Calculated properties

With RPBE on rescaled r²SCAN geometries, we obtain for the chlorine-fluorine complex with each atom occupying its own ruthenium vacancy in an off-centre position in Ru (ruthenium) (space group P6_3/mmc) (96-site cell, pair separation 2.58 Å (lattice sites 2.71 Å apart), no host neighbours in common, CN(Cl–Ru) = 4, CN(F–Ru) = 3) (remark: the same calculation in r2SCAN missed its lab check on indium's pairs in Cu and Ag; may include binding to the vacancies beside the guests) a binding energy (positive if they attract) of 1.223 eV.
Calculations on Ru on one Ni site paired with O displaced from the center of a second, vacant Ni site in NiAl (nickel monoaluminide) (space group Pm-3m) (structure type: CsCl, supercell: 108 sites, pair distance: 3.37 Å, site-to-site distance: 4.05 Å, shared host neighbors: 3, O coordination: 4 Al + 1 Ni) with PBEsol on rescaled r²SCAN geometries (remark: not checked against measurements; may include binding to the vacancy beside O) yield a binding energy (positive if they attract) of 0.087 eV.
Calculations on one Al atom on free-standing pristine monolayer 1H-WSe2, at 6% biaxial tension with r²SCAN+rVV10 (remark: this method missed its lab check; at its deepest site the atom has taken the place of one W, which it pushed off) yield a binding energy (at its deepest site, against the free atom, positive if bound) of 2.78 eV and an energy relative to bulk Al (at its deepest site) of 0.95 eV.
Calculations on single Sc atom on freestanding 1T-PtSe2 monolayer with two Se vacancies at nearest sites on opposite faces with RPBE on r²SCAN+rVV10 geometries (remark: the same calculation in r2SCAN+rVV10 missed its lab check; a lower state that displaces an atom of the sheet isn't counted) yield a binding energy (at its deepest site, against the free atom, positive if bound) of 5.67 eV and an energy relative to an adatom on the pristine sheet (at its deepest site) of -2.13 eV.
With r²SCAN+rVV10, we obtain for one Sc atom on substrate-free monolayer 1H-MoSe2 with a Mo-centred vacancy including three of its first-shell Se atoms (cut from the top face) (remark: this method missed its lab check) a binding energy (at its deepest site, against the free atom, positive if bound) of 6.44 eV, an energy relative to bulk Sc (at its deepest site) of -2.24 eV and an energy relative to an adatom on the pristine sheet (at its deepest site) of -4.43 eV.
Calculations on the Al-N pair (Al on Si's site and N off-centre on a vacant Ni site) in NiSi (space group Pnma) (MnP type structure, 96-site supercell, 4.05 Å apart, on lattice sites 3.48 Å apart, sharing 1 host neighbour, N beside 3 Si and 1 Ni) with RPBE on rescaled r²SCAN geometries (remark: not checked against measurements; may include binding to the vacancy beside N; the interaction reaches far, so further shells and periodic images may matter) yield a binding energy (positive if they attract) of 0.092 eV.
Calculations on a pair of substitutional Cu and S atoms on the Mo sublattice of Mo (molybdenum) (space group Im-3m) (108-site supercell, r = 2.96 Å, lattice-site spacing 2.73 Å, no neighbours of the host in common) with PBEsol on rescaled r²SCAN geometries (remark: the same calculation in r2SCAN missed its lab check on indium's pairs in Cu and Ag) yield a binding energy (positive if they attract) of 0.084 eV.
With HSE06-D3(BJ) on r²SCAN+rVV10 geometries, we obtain for one Cl atom on suspended monolayer hexagonal BN with a single B vacancy, its 3 rim atoms substituted with O (remark: barely checked against measurements) a binding energy (at its deepest site, against the free atom, positive if bound) of 0.50 eV, an energy relative to ½ Cl2 (at its deepest site) of 0.82 eV and an energy relative to an adatom on the pristine sheet (at its deepest site) of 0.00 eV.
Calculations on one Na atom on free-standing pristine monolayer 1H-WSe2, at 4% biaxial tension with RPBE on r²SCAN+rVV10 geometries (remark: the same calculation in r2SCAN+rVV10 missed its lab check) yield a binding energy (at its deepest site, against the free atom, positive if bound) of 0.74 eV and an energy relative to the free atom (at the transition state for passing through) of 3.46 eV.
Calculations on a pair of hydrogen and nitrogen interstitials in Rh (rhodium) (space group Fm-3m) (pair at 4.66 Å in a cell of 108 lattice sites, no bridging host atoms, 6 Rh in the first shell of H, 6 in that of N) with r²SCAN (remark: not checked against measurements) yield a binding energy (positive if they attract) of -0.016 eV.
Calculations on the C_i–C_i defect pair in RuAl (ruthenium aluminide) (space group Pm-3m) (structure type: CsCl, supercell size: 108 sites) with r²SCAN (remark: not checked against measurements) yield a binding energy (of the most stable configuration found, positive if they attract) of -0.052 eV.
With rev-vdW-DF2 on r²SCAN+rVV10 geometries, we obtain for one H atom on unsupported pristine monolayer WS2 in the 1H phase (remark: barely checked against measurements) a binding energy (at its deepest site, against the free atom, positive if bound) of 0.54 eV and an energy relative to ½ H2 (at its deepest site) of 1.88 eV.